According to DFT-r2SCAN, TiO2 (Pmmn) (no spin) has a theoretical band gap Eg of 3.47 eV. Experimentally, TiO2 (phase not stated) has a band gap of 3.05 eV (at T above 800 K).

At the DFT-r2SCAN level, rhombohedral F6NiTi (R-3) shows a total magnetic moment per atom of 0.00 μB per atom.

According to r2SCAN with spin-orbit coupling, orthorhombic cesium lead bromide has a VBM spin splitting (r2SCAN) of 0.000 meV, a Rashba spin-orbit coupling strength at the top of the valence band in r2SCAN of 0.00 eV Å, a CB-edge spin splitting Δc from r2SCAN of 0.000 meV, a Rashba coupling strength αR at the bottom of the conduction band in r2SCAN of 0.00 eV Å and a valley splitting at the valence band maximum (r2SCAN) of 0.000 meV.

According to r2SCAN+D4, rhombohedral ClH5Y2 (R3m) has a V/N of 12.4 Å³/atom.

According to HSE06+D3, rhombohedral Cu3Te2Ti (R-3m) has a V/N of 17.7 Å³/atom.

At the DFT-PBE level, hexagonal Ca6Pt3Y (P63mc) shows a total magnetic moment per atom of 0.00 μB per atom.

According to r2SCAN+U, tetragonal F4MnPd (I41md) has a total magnetic moment per atom of 0.00 μB per atom.

At the r2SCAN+U level, Hg2NiWO6 (P312) (remark: the magnetic order is undecided) shows a maximum local magnetic moment of 1.68 μB, a magnetization of 0.08 T and an energy advantage of parallel spin alignment over the best alternative arrangement of 0.0 meV per magnetic atom.

According to r2SCAN+rVV10, orthorhombic K3O10Sc3Ti2 (Cmcm) has a V/N of 14.3 Å³/atom.

According to r2SCAN+rVV10, Na4TiS4 (P-421c) has a volumetric mass density of 2.21 g/cc, a formation energy ΔEcp relative to the most competing phases of -8 meV/atom and an E_coh of 3.86 eV per atom.

According to r2SCAN+rVV10, Tl2CrCl4 (Cmce) has a theoretical smallest direct band-gap energy Eg,dir of 0.66 eV.

At the DFT-PBE level, trigonal O8SrTc2 (P-3m1) (non-spin-polarized) shows a V/N of 22.7 Å³/atom.

At the DFT-PBE level, tetragonal GeSrTi (P4/nmm) shows a volumetric mass density of 4.13 g/cc, a formation energy ΔEcp relative to the most competing phases of 134 meV/atom, an E_coh of 4.00 eV per atom and a Fermi-level density of states of 0.98 per eV per atom.

According to DFT-PBE, hexagonal Ni2SSe (P-6m2) has a total magnetic moment per atom of 0.00 μB per atom.

At the DFT-HSE06 level, Tl3BiTe3 (Cc) shows a theoretical smallest direct band-gap energy Eg,dir of 0.92 eV.

At the DFT-r2SCAN level, monoclinic scandium niobate (P21/c) shows an enthalpy of formation of -3.32 eV per atom.